{"compound": "BaCl2", "space_group": "P-62m", "method": "r2SCAN+rVV10", "energy offset between the first and second valence bands [eV]": 0.00}
{"compound": "Ba3CeHf2O9", "space_group": "P-3m1", "method": "DFT-r2SCAN", "energy offset between the first and second valence bands [eV]": 0.00}